Calculated properties

HSE06 on r2SCAN geometries run on amorphous InGaZnO4 (cooled at 3 K/ps), Ga atom (bonded to 4 O; 2.89 Å from the defect) at an O vacancy holding two H (charge +2; as one H on metal and a hydroxyl; the missing O was bonded to 3 Ga; nearest metals Ga at 1.6 Å, Ga at 2.1 Å, Ga at 2.7 Å, Ga at 2.9 Å and In at 3.4 Å) (remark: such values missed their lab check; a learned potential made the glass; includes a lasting rearrangement of the glass) finished: quadrupole coupling C_Q of ⁷¹Ga = 18.0 MHz